Calculated properties

optB88-vdW//rev-vdW-DF2 run on the reaction (CH3)2NNH2* → N(CH3)2* + NH2* on Ir(111) (remark: not checked against measurements) finished: reaction energy with each species adsorbed separately = -0.86 eV
r2SCAN run on SnTa3S6 [P63/mcm], r2SCAN structure finished: (ρ₀λ)_a, constant mean free path = 25.9 ×10⁻¹⁶ Ω m², c-axis ρ₀λ figure of merit in the constant-mean-free-path approximation = 438 ×10⁻¹⁶ Ω m², ρλ product (constant mean free path, from the direction-averaged conductivity) = 37.7 ×10⁻¹⁶ Ω m²
LAK on r2SCAN geometries run on a-In–Ga–Zn–O with cation ratio In:Ga:Zn = 2:1:2, O atom (bonded to 2 In, 1 Ga and 1 Zn at 1.87 to 2.24 Å), no defects, quench #4 (remark: such values missed their lab check; a learned potential made the glass) finished: ¹⁷O quadrupole coupling constant (C_Q) = 2.60 MHz
transition-state theory on RPBE//r2SCAN+rVV10 run on hydroxylated HfO2 (monoclinic) (-111), 2.3 terminal + 2.3 bridging OH/nm^2, reaction (O)2Hf(C5H5)(NMe2)* + H2O → (O)2Hf(C5H5)(OH)* + HNMe2 (co-reactant's ligand exchange; following O-H* + HfCp(NMe2)3 → O-Hf(C5H5)(NMe2)2* + HNMe2 and then O-H* + O-Hf(C5H5)(NMe2)2* → (O)2Hf(C5H5)(NMe2)* + HNMe2; the grafted Hf is bonded to three O of the surface), lateral cell area of 1.31 nm² (remark: r2SCAN+rVV10 missed its lab check on barriers; the barrier may be largely the molecule's release from another site) finished: log10 of the number of barrier crossings per second per free site from the gas at 1 Torr, 300 °C = 1.6, log10 of the number of barrier crossings per second per free site from the gas at 1 Torr, 400 °C = 1.7, log10 k_ads→TS (k in s⁻¹) at 100 °C = 5.7, log10 k_ads→TS (k in s⁻¹) at 200 °C = 7.3, log10 k_ads→TS (k in s⁻¹) at 300 °C = 8.3, log10 k_ads→TS (k in s⁻¹) at 400 °C = 9.0
DD-PBE0 on HSE06 geometries run on 4H-silicon carbide, interstitial B, 4H polytype, charge 0, spin 1/2, about Cs symmetry, nucleus: Si with 4 C at 1.86 to 1.90 Å, 4.38 Å from the atom with the most spin, mean of 2 alike (remark: this charge is never the stable one) finished: spin density integrated over the atom's Voronoi cell = 0.009 electrons
r2SCAN run on AlN (aluminum nitride) [P6_3mc], hydrogen interstitial at the I2 intrinsic stacking fault on the (0001) plane, q = +1 (remark: not checked against measurements) finished: minimum segregation energy over sites in the planar fault, for the side of the polar fault on which the defect has the lower energy, negative if bound to the fault = -0.002 eV, dopant segregation energy at the most favorable site near the fault, taken from the side of the polar fault with the lower dopant energy, negative values meaning segregation is favored = -0.029 eV
DD-RSH-CAM run on alpha-arsenic selenide, interstitial O finished: nearest-neighbour O–Se distance, charge state 0 = 1.77 angstrom, nearest-neighbour O–As distance, charge state -2 = 1.74 angstrom
r2SCAN ΔSCF on r2SCAN+rVV10 geometries run on clean a-InGaZnO4 slab, C atom (bonded to 3 H and N; one of 2 alike) of intact adsorbed SiH3(NMe2), adsorbed at an areal density of 0.86/nm² (remark: its lab check passed, but had no case like this; one small patch, and a learned potential made the glass; at best metastable, as a reacted form is lower) finished: C 1s core-electron binding energy (CEBE) from the adsorbate-free substrate's vacuum level on a scale anchored to one measured line = 291.16 eV
r2SCAN + T-matrix and Boltzmann transport run on MgO (magnesium oxide), substitutional Cd impurity at the Mg site, neutral, defect concentration 1 × 10²⁰ cm⁻³ (remark: this method missed its lab check) finished: phonon heat conductivity at a temperature of 200 K = 58.1 W/mK, phonon heat conductivity at a temperature of 400 K = 31.2 W/mK, phonon heat conductivity at a temperature of 600 K = 20.6 W/mK
HSE06-D3(BJ)//r2SCAN+rVV10 run on monoclinic ZrO2(-111), hydroxylated (4.5 bridging OH per nm²), H2O adsorbed on a full inhibitor layer of acetylacetone (enol) (bound by Hacac + OH* → C5H7O2* + H2O; 3.0 per nm²), slab cell with a surface area of 1.33 nm² (remark: r2SCAN+rVV10 missed its lab check on layers' densities and losses) finished: non-dissociative adsorption energy (negative if bound) = -0.75 eV
r2SCAN-D4//ωB97X-D3(BJ) run on gaseous GaMe(NMe2)2, name: bis(dimethylamido)(methyl)gallium (remark: not checked against measurements; the ion is at best metastable) finished: EA (adiabatic) = 0.08 eV, vertical detachment energy of the anion = 0.80 eV
r2SCAN run on added Na atom in a-Y2Si2O7, total charge +1, sample mean over the set of cells (remark: not checked against measurements; a learned potential made the glass; a lower path may be missing) finished: overall barrier to travel 10 Å from the most stable position = 2.66 eV
r2SCAN+rVV10 run on bare Cu(100) surface, reaction SiMe3(NMe2) → SiMe3* + NMe2* (dissociative adsorption), lateral cell area of 1.01 nm² finished: Bader charge on the reacting Si atom in the transition state = 2.46 e, Bader charge on the reacting N atom in the transition state = -1.16 e
HSE06 on r2SCAN geometries run on amorphous In-Ga oxide (In:Ga = 1:1), O atom (bonded to 2 In and 1 Ga at 1.84 to 2.18 Å) (the higher in coupling of 2 such), defect-free, quenched sample 3 (remark: such values missed their lab check; a learned potential made the glass; the sign means little, as η is near 1) finished: ¹⁷O quadrupole coupling constant (C_Q) = 4.86 MHz
r2SCAN run on amorphous oxide of In and Zn in the atomic ratio 1:3, O atom (bonded to 1 In and 3 Zn; 3.88 Å from the defect) at interstitial H (charge -1; as a hydroxyl; nearest metals Zn at 2.2 Å, In at 2.4 Å, Zn at 2.5 Å, In at 2.6 Å and Zn at 2.6 Å) (remark: not checked against measurements; a learned potential made the glass; it may ionize in a larger cell; metals trap two of the electrons, and in HSE06 such forms are almost never as stable as charge +1; includes a lasting rearrangement of the glass; without the cell's charged background, about 0.2 eV higher per unit of positive charge; with the core hole its sign may differ) finished: ΔEB(O 1s, initial state) with respect to the pristine-film O average = -0.05 eV, initial-state contribution to the O 1s binding energy shift, referenced to the same atom with no defect present = 0.02 eV
LDA run on polar orthorhombic (Pca2_1) Hf0.5Zr0.5O2, Y on 6.25% of cation sites, compensating O vacancies on 1.56% of O sites, uncompensated O vacancies on 3.12% of O sites, fully relaxed (zero stress), one Hf15Zr15Y2O61 SQS realization, single ferroelectric domain, Voigt axes 1 ∥ long lattice vector and 3 ∥ P counted from fluorite (remark: not checked against measurements) finished: stiffness coefficient C44 = 82 GPa, stiffness coefficient C55 = 82 GPa, stiffness coefficient C66 = 116 GPa
HSE06-D3(BJ)//r2SCAN+rVV10 run on H-covered Si(110), reaction SiHCl(g) + H* → SiH2Cl* (insertion in a surface bond) at a surface Si atom, 1.25 nm² cell (remark: not checked against measurements) finished: reactant adsorption energy (negative if bound) = -0.87 eV, reaction energy relative to the separated reactants = -2.55 eV
PBEsol on r2SCAN geometries run on GaN (gallium nitride) [P6_3mc], germanium replacing nitrogen at the prismatic stacking fault on the (11-20) plane, R = 1/2[1-101], q = -1 (remark: not checked against measurements) finished: ΔE_seg (site adjacent to the fault plane, nearest position, negative = segregation favored) = -0.676 eV
r2SCAN-D4//ωB97X-D3(BJ) run on gaseous Ru(CO)(CNMe), name: carbonyl(methyl isocyanide)ruthenium (remark: a ground state's spin is unsure) finished: singlet–triplet electronic energy gap (ET − ES) = 0.15 eV
harmonic transition-state theory on r2SCAN+rVV10//rev-vdW-DF2 run on Ti(HF)NF3* → TiNF3* + HF* on N/Ti-terminated TiN(100) (remark: the same calculation in rev-vdW-DF2 missed its lab check on barriers; freeing the products takes more than this barrier; a reactant or product has no intact minimum) finished: log10(kf/s⁻¹) at 200 °C = 8.0, log10(kf/s⁻¹) at 300 °C = 8.9, log10(kf/s⁻¹) at 400 °C = 9.5
r2SCAN-D4//PBE0-D3(BJ) run on gas-phase reaction Zr(N(CH3)2)3Cp → Zr(N(CH3)2)2(CH3N)Cp + CH3 (remark: not checked against measurements) finished: molar enthalpy of reaction at 298 K = 295.0 kJ mol⁻¹
r2SCAN+rVV10//rev-vdW-DF2 run on H atom transfer from adsorbed CH2OH to the Al-terminated RuAl(100) surface, leaving HCHO* (remark: the same calculation in rev-vdW-DF2 missed its lab check) finished: reaction barrier measured from the adsorbed reactant = 0.59 eV
transition-state theory on HSE06-D3(BJ)//r2SCAN+rVV10 run on amorphous SiO2 with 4.1 OH/nm², reaction O-H* + MoCl5 → O-MoCl4* + HCl at a full inhibitor layer of methanesulfonic acid (bound by MeSO3H + OH* → CH3SO3* + H2O; 3.4 per nm²), cell footprint 1.45 nm², gas pressure set to 10 Pa (remark: not checked against measurements; a higher saddle may lie on the way; one patch of a glass that a learned potential made; the slab has a lower form; with estimated vibrations) finished: log10 of the net rate per site in s⁻¹ at 250 °C, ignoring competing reactions = -20.4, log10 of the net rate per site in s⁻¹ at 400 °C, ignoring competing reactions = -16.0, log10 of the net rate per site in s⁻¹ at 550 °C, ignoring competing reactions = -13.1
HSE06+rVV10 on r2SCAN+rVV10 geometries run on Au adatom on free-standing single-layer 1H-MoS2 under 2% biaxial tensile strain, with one S vacancy in the top face and one in the bottom face as close as possible (remark: the same calculation in r2SCAN+rVV10 missed its lab check) finished: maximum binding energy over all sites, relative to the free atom (positive = bound) = 3.53 eV, energy relative to an adatom on the pristine sheet at its deepest site = -2.71 eV
rev-vdW-DF2 run on solid Ta(iPr-famd)(NMe2)3(N3), molecular crystal, space group P212121, 4 formula units per primitive cell finished: mean Ta-N bond length = 2.106 angstrom, closest intermolecular C···H contact = 2.72 angstrom, closest intermolecular N···H contact = 2.63 angstrom, shortest intermolecular d(C···C) = 3.35 angstrom
r2SCAN-D4/SMD//B3LYP-D4 run on the aqueous cleavage of the Si-Si bond of SiH2(OH)-SiH2CH3 (a cluster model of carbon-doped silicon) by F⁻, 3 further explicit waters, etchant at 1 mol/L, associative path (remark: this method missed its lab check; no saddle was found, so a constrained structure stands in for it) finished: G(TS1) − G(separated reactants) for Si–F formation at 25 °C = 44.7 kJ mol⁻¹
transition-state theory with Eckart tunneling on ωB97M-V//ωB97X-D3(BJ) run on gas-phase protolysis Ir(acac)3 + HCl → Ir(acac)2Cl + Hacac, Hacac: acetylacetone (enol), acac: acetylacetonate (remark: this method missed its lab check on rates) finished: log10 P_rxn (per collision, T = 100 °C, high-pressure limit) = -19.3, log10 P_rxn (per collision, T = 200 °C, high-pressure limit) = -16.0, log10 P_rxn (per collision, T = 300 °C, high-pressure limit) = -13.8, log10 P_rxn (per collision, T = 400 °C, high-pressure limit) = -12.3
scalar-relativistic LDA run on isolated system of one neutral neon atom and one neutral strontium atom, lowest electronic state found, unrestricted calculation (remark: unlike r2SCAN's) finished: net unpaired electron count at an internuclear distance of 0.3 Å = 2, net unpaired electron count at an internuclear distance of 0.35 Å = 2, net unpaired electron count at an internuclear distance of 0.4 Å = 2, net unpaired electron count at an internuclear distance of 0.45 Å = 2, net unpaired electron count at an internuclear distance of 0.5 Å = 2, net unpaired electron count at an internuclear distance of 0.6 Å = 2
r2SCAN+rVV10 on rescaled rev-vdW-DF2 geometries run on Mg in place of one W atom 2.2 Å below the W(110) surface (remark: the same calculation in rev-vdW-DF2 missed its lab check on pure metals) finished: substitution energy of Mg for W relative to bulk Mg and bulk W = 1.45 eV, E_segr from a like site at 4.4 Å depth to this site (negative if exothermic) = 0.11 eV
ωB97M-V//ωB97X-D3(BJ) run on gas-phase oxidative addition Ru(dmbd)(CO)2 + CH3OH → RuH(CH3O)(dmbd)(CO)2, dmbd: 2,3-dimethylbutadiene finished: Eckart tunneling correction factor for the highest transition state at 100 °C = 2.3, Eckart tunneling correction factor for the highest transition state at 200 °C = 1.6, Eckart tunneling correction factor for the highest transition state at 300 °C = 1.4, Eckart tunneling correction factor for the highest transition state at 400 °C = 1.3
scalar-relativistic LDA run on isolated system of one neutral hydrogen atom and one neutral tellurium atom, vs. Ecm, classical scattering on the repulsive part of V(r), lowest state found (remark: not checked against measurements) finished: MTCS at 100 eV = 1.20 Å², MTCS at 300 eV = 0.558 Å², MTCS at 1000 eV = 0.207 Å², MTCS at 3000 eV = 0.0667 Å²
B2GP-PLYP-D3(BJ)//ωB97X-D3(BJ) run on gas-phase electron–WOCl4 collision process yielding the WOCl3⁺ fragment ion, a neutral Cl atom and 2 free electrons (remark: not checked against measurements) finished: Eth (thermochemical, 0 K) = 10.87 eV